DFT results

According to harmonic transition-state theory on rev-vdW-DF2, the CH2 + O → CH + OH reaction with all species adsorbed on Mo(110) (remark: this method missed its lab check on barriers) has a log10 of the forward rate constant in s⁻¹ (200 °C, per site at unit coverages) of 1.4, a log10 of the forward rate constant in s⁻¹ (300 °C, per site at unit coverages) of 3.3, a log10 of the forward rate constant in s⁻¹ (400 °C, per site at unit coverages) of 4.7 and a log10 of the backward rate constant in s⁻¹ (300 °C, per site at unit coverages) of 7.2.

At the harmonic transition-state theory on r2SCAN+rVV10//rev-vdW-DF2 level, the N-transfer step from adsorbed NH2N to the Ru(10-11) surface, NH2N* → NH2* + N* (remark: the same calculation in rev-vdW-DF2 missed its lab check on barriers) shows a log10 of the forward rate constant in s⁻¹ (200 °C) of 6.7, a log10 of the forward rate constant in s⁻¹ (300 °C) of 7.7, a log10 of the forward rate constant in s⁻¹ (400 °C) of 8.3 and a log10 of the backward rate constant in s⁻¹ (300 °C, per site at unit coverages) of -8.7.